Simulation summary

According to HSE, Mg on Ga's site in MgGa2SnAs4 (I-42m) has an ε(-/0) − E_v of 0.03 eV and an E_c − ε(-/0) of 1.14 eV.
According to r²SCAN, a (110)-oriented surface of ZnSe2O5 (C2/c) (outermost layer Se, subsurface O) has an outward relaxation of surface Se atoms relative to the slab center of -0.24 Å.
According to HSE, the (100) surface of CaCr2O4 (Pnma) (ending in Ca over O, from the bulk band edges) has an EA of 0.00 eV.
According to r²SCAN with HSE06 band edges, the La_Zr defect in pyrochlore-type La2Zr2O7 has an ε(-/0) − E_v of 1.02 eV, an E_c − ε(-/0) of 4.58 eV, an ε(2-/-) − E_v of 4.78 eV and an E_c − ε(2-/-) of 0.83 eV.
According to r²SCAN, a (100)-oriented surface of YScAl2 (P4/mmm) (outermost layer a half-occupied layer of Al, subsurface YSc) has a surface energy σ of 1.45 J/m2.
At the HSE level, the Ti_i defect in tetragonal rutile SnO2 shows a full width at half maximum of the emission band at 300 K for hole capture at charge +3 of 0.68 eV.
At the r²SCAN level, the V_Rh^{0} defect in LaRh3Si2 (Imma) (4c position, (x, y, z) = (0.25, 0.25, 0.25), rhodium-rich environment) shows an unrelaxed defect formation energy of 2.57 eV and a change in total magnetic moment of 0.0 μB.
At the r²SCAN+rVV10 level, tungsten dissolved at low concentration in Tb4Sb3 (I-43d) (remark: it replaces Sb; with a chemical potential of -2.51 eV for the replaced atom) shows a solution energy relative to the elemental solute of 2.04 eV.
According to r²SCAN with HSE06 band edges, the Mg_Ga defect in α-Ga4GeO8 (4i site at (0.24, 0, 0.64), under the growth conditions most favorable for the defect) (remark: further charges may be stable) has a formation energy (E_F = E_g/2) of 0.99 eV.
According to r²SCAN+U, a (100)-oriented surface of CuMnSbO6 (P42nm) (outermost layer 3 O, subsurface CuMnSb, pattern: 1 of 2 that end so) has a mean in-plane tensile surface stress of 2.7 N/m.
At the HSE level, the Se_Zn defect in MgZn3Se4 (I-42m) (2b site (0, 0, 0.5)) shows an ε(+/2+) − E_v of 0.31 eV, an E_c − ε(+/2+) of 2.37 eV, an ε(0/+) − E_v of 0.69 eV, an E_c − ε(0/+) of 1.99 eV, an ε(-/0) − E_v of 1.93 eV and an E_c − ε(-/0) of 0.74 eV.
At the HSE level, Bi vacancy in Ba4Bi2O (I4mm) (site 2a at 0 0 0.53) shows an ε(+/2+) − E_v of 0.63 eV, an E_c − ε(+/2+) of 0.44 eV, an ε(0/+) − E_v of 1.07 eV and an E_c − ε(0/+) of 0.00 eV.
According to HSE, a (10-12)-oriented surface of CaMg2N2 (P-3m1) (outermost layer a half-occupied layer of Ca, subsurface Mg, from the bulk band edges) has an IP of 2.97 eV.
According to r²SCAN, a random alloy of ZnAl0.5Ga1.5O4 (Fd-3m) has a mean atomic volume of 10.1 Å3/atom.
At the r²SCAN with HSE06 band edges level, the N_O defect in YBi(PO4)2 (I-4m2) (8i position, fractional coordinates 0.17, 0, 0.66) shows an emission linewidth at 300 K for electron capture by the 0 charge state of 0.81 eV.
According to r²SCAN with HSE06 band edges, F on O's site in KAgO (I4/mmm) (in the growth that favours it most) has a formation energy (E_F = E_g/2) of 2.28 eV.